{"compound": "CoPdSi2", "space_group": "P21", "method": "r²SCAN", "E_form [eV/atom]": -0.32}
{"compound": "ordered MoS₀.₂₅Se₁.₇₅", "space_group": "P3m1", "method": "r2SCAN+D3(BJ)", "E_form [eV/atom]": -0.79}
{"compound": "TiNbVSi₆", "space_group": "P2", "method": "LDA", "remark": "doubtful: it includes the strain energy of another functional's geometry", "E_form [eV/atom]": -0.60}
{"compound": "W₂MoGeSi₅", "space_group": "Cm", "method": "SevenNet-0 (machine-learned potential)", "E_form [eV/atom]": -0.40}
{"compound": "Co₃Pd", "space_group": "P-6m2", "method": "WC", "remark": "doubtful: it includes the strain energy of another functional's geometry", "E_form [eV/atom]": 0.11}
{"compound": "CoPdPbBi", "space_group": "Amm2", "method": "GGA-PBE", "E_form [eV/atom]": 0.09}
{"compound": "TaWAl₁₀", "space_group": "P312", "method": "MACE-MPA-0 (machine-learned potential)", "E_form [eV/atom]": -0.18}
{"compound": "YInN₂", "space_group": "P4/mmm", "method": "MACE-MPA-0 (machine-learned potential)", "E_form [eV/atom]": -0.71}
{"compound": "AlB2Sb3", "space_group": "P-6m2", "method": "PBE+D3(BJ)", "E_form [eV/atom]": 0.55}
{"compound": "Zr₃NbO₈", "space_group": "Pmmm", "method": "LDA", "remark": "doubtful: it includes the strain energy of another functional's geometry", "E_form [eV/atom]": -3.61}
{"compound": "Sn₃Ge₂Pb", "space_group": "Imm2", "method": "PBE+SOC", "remark": "doubtful: it includes the strain energy of another functional's geometry", "E_form [eV/atom]": 0.13}
{"compound": "Ge₄SiC₃", "space_group": "P3m1", "method": "r²SCAN", "remark": "doubtful: it includes the strain energy of another functional's geometry", "E_form [eV/atom]": 0.40}
{"compound": "cubic BaZrO₃", "space_group": "Pm-3m", "system": "started as Amm2", "method": "SevenNet-0 (machine-learned potential)", "E_form [eV/atom]": -3.27, "experiment": "formation enthalpy -1779.5 kJ/mol (298 K)"}
{"compound": "HfSiN₂O", "space_group": "Cm", "method": "GGA-PBE", "E_form [eV/atom]": -1.69}
{"compound": "Li₃In", "space_group": "I4/mmm", "method": "PET-MAD-S 1.6 (machine-learned potential)", "E_form [eV/atom]": -0.29}
{"compound": "GaAlNSb", "space_group": "P3m1", "method": "SevenNet-0 (machine-learned potential)", "remark": "doubtful: it relaxed to a cell whose proportions differ from the given one's by over 8%", "E_form [eV/atom]": -0.07}
{"compound": "Ba2Pd4PAs3", "space_group": "P4mm", "method": "PW91", "remark": "doubtful: it includes the strain energy of another functional's geometry", "E_form [eV/atom]": -0.79}
{"compound": "MgCuH₃F", "space_group": "Amm2", "method": "r²SCAN", "E_form [eV/atom]": -0.70}
{"compound": "Mo₃ReS₈", "space_group": "Pmm2", "method": "PBE+D3(BJ)", "E_form [eV/atom]": -0.86}
{"compound": "K₂TiMoO₆", "space_group": "Amm2", "method": "r²SCAN", "E_form [eV/atom]": -2.50}
{"compound": "In₅AlSb₆", "space_group": "P3m1", "method": "GGA-PBE", "E_form [eV/atom]": -0.12}
{"compound": "half-Heusler ThPtSn", "method": "r²SCAN", "E_form [eV/atom]": -1.19}
{"compound": "BiSbSeTe₂", "space_group": "R3m", "method": "PBE+D3(BJ)", "E_form [eV/atom]": -0.25}
{"compound": "MnFeP2S6", "space_group": "C2", "method": "optB88-vdW", "remark": "doubtful: it includes the strain energy of another functional's geometry", "E_form [eV/atom]": -0.48}